When a neutral Ni-on-Al antisite in NiAgAl2 in P4/mmm (32-atom cell) is calculated with DFT-PBEsol, the density of states within about 0.4 eV of the Fermi energy is 0.337 states/eV per atom. We ran r2SCAN+D3(BJ)-ATM on Sn2CuAu in P-3m1, No. 164 and found that its density of states within about 0.4 eV of the Fermi energy is 0.303 states/eV per atom. We ran SG4 on SnCoLa5 in P4/mmm, No. 123 and found that its density of states within about 0.4 eV of the Fermi energy is 1.176 states/eV per atom. When ZrMoZn4 in F-43m is calculated with r2SCAN+SOC (remark: doubtful: the average over energy may be far from the value at the Fermi level itself, and can even change the other way), the density of states within about 0.4 eV of the Fermi energy is 0.582 states/eV per atom. When the point defect Ga_Ni in NiPdGe in P4/nmm, No. 129 (with 12.5% gallium) is calculated with TM, the density of states within about 0.4 eV of the Fermi energy is 0.423 states/eV per atom. We ran DFT-PBEsol on the point defect V_Zn[0] (site 2 of 3) in Zn9Mg2Ca in C2/m, No. 12 (36-site supercell) and found that its density of states within about 0.4 eV of the Fermi energy is 0.292 states/eV per atom. When Sc3Sb2S in P-3m1, No. 164 is calculated with AM05, the density of states within about 0.4 eV of the Fermi energy is 0.372 states/eV per atom. We ran BLYP on Cr3Ti2Hf2N7 in R3m, No. 160 and found that its density of states within about 0.4 eV of the Fermi energy is 0.322 states/eV per atom, its spin polarization around the Fermi energy is -31.57 % and its maximum site-projected spin moment is 2.194 Bohr magnetons.